DFT results

## Ca3Zn9Si2 (space group Immm, #71)
r2SCAN meta-GGA results
field gradient Vzz (Si): 1.92 ×10²¹ V/m²
field gradient's asymmetry (Si): 0.08

## TlCu2SnCl8 (space group P-1, #2)
r2SCAN+rVV10 results
volume: 25 Å³/atom

## Hf3Ni4As4 (space group I-42m, #121)
r2SCAN shifted to the HSE06 gap results
refractive index at long wavelengths: 4.06
electronic permittivity: 16.5
refractive index at 589 nm: 4.31
birefringence at long wavelengths: 0.051
birefringence at 589 nm: 0.135
onset of direct absorption at 1 per μm: 1.21 eV

## ordered Ba0.5Sr0.5Cu (space group P-6m2, #187)
r2SCAN+rVV10 results
mean Bader basin volume (Ba): 40.5 Å³
mean Bader basin volume (Sr): 39.0 Å³
mean Bader basin volume (Cu): 25.5 Å³

## CuMgPdF6 (space group P42nm, #102)
HSE06 hybrid DFT results
calculated band gap: 3.4 eV

## MgGaAlGe (space group R3m)
r2SCAN meta-GGA results
unscreened plasma energy of free electrons: 5.25 eV
least unscreened plasma energy over polarisations: 2.83 eV
lowest plasmon: 14.23 eV
sunlight absorbed by an opaque piece: 45 %
daylight through a 10 nm film: 22 %
width of hyperbolic range: 0.54 eV

## AuSbS2 (space group R-3m, #166)
r2SCAN + spin-orbit coupling results
valence spin splitting: 0.00 meV
valence spin splitting coefficient α: 0.00 eV Å
conduction spin splitting: 0.00 meV
conduction spin splitting coefficient α: 0.00 eV Å

## C10H12Br2CuN4O2 (space group P-1, #2)
r2SCAN+rVV10 results
energy of formation: -0.2 eV/atom

## AcMo(BO3)2 (space group R-3, #148)
r2SCAN+U results
quadrupole coupling size (O): 3.80 MHz
highest NQR line (O): 1.02 MHz

## strontium diazenide (SrN2) (space group C2/c, #15)
r2SCAN meta-GGA results
mean Bader basin volume (Sr): 17.1 Å³
mean Bader basin volume (N): 14.6 Å³

## SnI2O6F2 (space group P21, #4)
r2SCAN+rVV10 shifted to the HSE06 gap results
onset of direct absorption at 1 per μm: 5.14 eV
calculated onset above band gap: 0.17 eV
onset of direct absorption at 10 per μm: 5.42 eV
direct absorption at 589 nm: 0.00 per μm
efficiency of an ideal solar cell 0.5 μm thick by direct absorption: 0.0 %

## AmB2O4Cl (space group P-1, #2)
r2SCAN meta-GGA results
electrons per atom (filled shells, O 2p): 4.8
band centre from the valence band top (filled shells, O 2p): -4.81 eV
electrons per atom (filled shells, Cl 3p): 5.4
band centre from the valence band top (filled shells, Cl 3p): -2.23 eV

## CaY2PtO6 (space group P21/c)
r2SCAN meta-GGA results
energy of formation: -2.8 eV/atom

## K2SiH5F (space group I4mm)
r2SCAN + spin-orbit coupling results
valence spin splitting: 0.00 meV
conduction spin splitting: 0.00 meV

## PbFeNpO6 (space group P-31c, #163)
r2SCAN+U results
sizes of spin moments (with spin-orbit coupling, Fe): 3.95 μB

## C6H12N5NaO5 (space group P-1, #2)
r2SCAN+rVV10 results
hole mass (along b): 4.2 m_e